Calculated properties

crystal, space group, case, theory, result
NaLi2BO3, Imm2, -, r2SCAN, formation enthalpy -2.31 eV atom⁻¹
RbB6, Pm-3m, -, "PBEsol, at 300 K with vibrations", V(300 K) from PBEsol including phonons 11.07 Å³/atom
Li2CaC6P, P3m1, "wavelength: 633, thickness: 10", "PBE, for the best-conducting or the mean polarisation", first plasmon energy Ep (best-conducting or mean polarisation) 7.56 eV
CaIr2Si2, I4/mmm, -, PBEsol, volume per atom 16.4 Å³/atom